According to r2SCAN+rVV10, trigonal Ba<sub>2</sub>NBr (space group P-3m1, no. 164) has a ΔE<sub>f</sub> of -1.50 eV/atom.

According to r2SCAN+rVV10, SrSb2SeF (space group I4/mmm) has a mean atomic volume of 25.0 Å³ per atom.

At the HSE06 level, tetragonal GaAgSiS<sub>4</sub> (space group I-4, no. 82) shows a calculated minimum vertical gap between the valence and conduction bands of 3.86 eV.

According to r2SCAN, hexagonal Bi<sub>2</sub>OsHf<sub>6</sub> (space group P-62m, no. 189) has a transport spin polarization (negative if minority spins dominate) of 0.0 %, a minimum directional plasma frequency of 1.84 eV, a maximum plasma frequency over all directions of 5.15 eV, a ρ<sub>0λ</sub> of 18.6 10⁻¹⁶ Ω m², a (ρλ)_min (best transport axis) of 7.9 10⁻¹⁶ Ω m² and a ρ × λ (worst-case axis) of 56.7 10⁻¹⁶ Ω m².

At the LDA level, orthorhombic AlCuMg (space group Pnma, no. 62) shows a net spin moment of 0.00 μB/atom.

According to HSE06, Sr2PbSe3 (space group Immm) has a calculated bandgap of 2.56 eV.

According to r2SCAN, Lu3InO6 (space group Ia-3) has a conduction-band density of states effective mass of 0.35 m0, a m*<sub>e</sub> along the lightest axis of 0.36 m0, a m*<sub>e</sub> along the heaviest axis of 0.36 m0, a splitting between the lowest and next conduction bands at the conduction band minimum of 2.46 eV, a DOS effective mass m<sub>d</sub>* for holes of 14.50 m0 and a hole effective mass in the lightest direction of 6.69 m0.

According to r2SCAN+rVV10, for the best-conducting or the mean polarisation, rhombohedral Y<sub>3</sub>Li<sub>4</sub>S<sub>5</sub> (space group R-3m, no. 166) has a lowest plasmon energy ħω_p (highest-conductivity or averaged polarization) of 2.65 eV.